First-principles data

According to MN12-SX, GaAlTa$_{2}$Nb$_{2}$ in P$\bar{6}$m2, hexagonal (m/n superlattice, m = 1, n = 1) has an average DOS within approximately ±0.4 eV of the Fermi level of 0.529 states/eV per atom. At the DFT (PBEsol) level, Cu$_{2}$V$_{5}$Ta$_{5}$ in Pmmm, orthorhombic (m/n superlattice, m = 1, n = 1) shows an average DOS within approximately ±0.4 eV of the Fermi level of 1.204 states/eV per atom, an isotropic shear modulus μ (Hill approximation) of 51.55 GPa, a Young's modulus E in the Hill approximation of 142.0 GPa, a Voigt-Reuss-Hill Poisson ratio ν$_{VRH}$ of 0.377, a polycrystalline P-wave velocity of 4.672 km s⁻¹ and a v$_{t}$ (polycrystal) of 2.075 km s⁻¹. According to vdW-DF3-opt2, PbSnPd$_{6}$ in Fm$\bar{3}$m, cubic (m/n superlattice, m = 1, n = 1) (remark: doubtful: the k-mesh, or the interpolation on it, may be too coarse) has an average DOS within approximately ±0.4 eV of the Fermi level of 0.449 states/eV per atom. At the vdW-DF2 level, SnNiN$_{2}$ in I$\bar{4}$2d, tetragonal shows an average DOS within approximately ±0.4 eV of the Fermi level of 0.706 states/eV per atom. According to MS-PBEl, Ga$_{3}$Co$_{2}$Mg$_{2}$ in C2/m, monoclinic has an average DOS within approximately ±0.4 eV of the Fermi level of 0.572 states/eV per atom. At the GFN1-xTB (tight binding) level, AgCu2Br4 in P-42m shows an average DOS within approximately ±0.4 eV of the Fermi level of 2.305 states/eV per atom. According to r2SCAN meta-GGA, AlPdCaSi in R3m, rhombohedral has an average DOS within approximately ±0.4 eV of the Fermi level of 0.424 states/eV per atom. According to DFT-LDA, InIr5 in P-3m1 has an average DOS within approximately ±0.4 eV of the Fermi level of 0.925 states/eV per atom. According to WC, Al in Cmcm has an average DOS within approximately ±0.4 eV of the Fermi level of 0.410 states/eV per atom. At the TPSS level, TaIr in P4/mmm shows an average DOS within approximately ±0.4 eV of the Fermi level of 0.743 states/eV per atom. According to HSE06 hybrid DFT, Cr$_{3}$Si in Pm$\bar{3}$n, cubic has an average DOS within approximately ±0.4 eV of the Fermi level of 0.449 states/eV per atom. At the DFT-LDA level, ZrTaCo in Fmmm shows an average DOS within approximately ±0.4 eV of the Fermi level of 1.056 states/eV per atom. At the HSE12 level, InMg$_{2}$Rh$_{3}$ in P4/mmm, tetragonal shows an average DOS within approximately ±0.4 eV of the Fermi level of 0.300 states/eV per atom. According to v2-sregTM, Ta8CuAuGa2 in P422 (1 + 1 superlattice) has an average DOS within approximately ±0.4 eV of the Fermi level of 0.657 states/eV per atom. According to mTASK, BiPd$_{2}$Rh$_{2}$La$_{2}$SbAs$_{2}$ in P2$_{1}$/m, monoclinic (m/n superlattice, m = 2, n = 2) has an average DOS within approximately ±0.4 eV of the Fermi level of 0.363 states/eV per atom. At the TASK level, NiCoPtIr$_{3}$ in Pm, monoclinic (m/n superlattice, m = 1, n = 1) shows an average DOS within approximately ±0.4 eV of the Fermi level of 1.052 states/eV per atom, a spin polarization near the Fermi level of -23.62 % and a largest single-site spin moment (m$_{max}$) of 2.196 μ_B. At the rSCAN level, AuTa$_{3}$ in P4/mmm, tetragonal shows an average DOS within approximately ±0.4 eV of the Fermi level of 0.852 states/eV per atom. At the DFT (PBEsol) level, Al$_{3}$RuLa in Pm$\bar{3}$m, cubic shows an average DOS within approximately ±0.4 eV of the Fermi level of 0.309 states/eV per atom, an isotropic shear modulus μ (Hill approximation) of 56.74 GPa, a Young's modulus E in the Hill approximation of 142.3 GPa, an elastic tensor component C$_{11}$ of 241.0 GPa, an elastic tensor component C$_{12}$ of 24.00 GPa and an elastic tensor component C$_{44}$ of 35.62 GPa. At the rMS-RPBEl level, CuMgAg$_{2}$Sc$_{4}$ in C2/m, monoclinic (m/n superlattice, m = 2, n = 2) shows an average DOS within approximately ±0.4 eV of the Fermi level of 0.811 states/eV per atom. At the DFT-LDA level, AlZn$_{2}$Ca$_{4}$ in R$\bar{3}$m, rhombohedral shows an average DOS within approximately ±0.4 eV of the Fermi level of 0.695 states/eV per atom. At the BEEF-vdW level, TiZrCo$_{4}$Si$_{4}$ in P4/mmm, tetragonal (m/n superlattice, m = 1, n = 1) shows an average DOS within approximately ±0.4 eV of the Fermi level of 0.633 states/eV per atom. At the r2SCAN meta-GGA level, Mg2YSi2 in I4/mmm shows an average DOS within approximately ±0.4 eV of the Fermi level of 0.395 states/eV per atom. At the HISS level, Pd$_{6}$SeS in Amm2, orthorhombic (m/n superlattice, m = 1, n = 1) shows an average DOS within approximately ±0.4 eV of the Fermi level of 0.250 states/eV per atom. At the rev-vdW-DF2 level, Mo$_{2}$Ti$_{2}$S$_{5}$Se$_{3}$ in Cm, monoclinic shows an average DOS within approximately ±0.4 eV of the Fermi level of 0.606 states/eV per atom.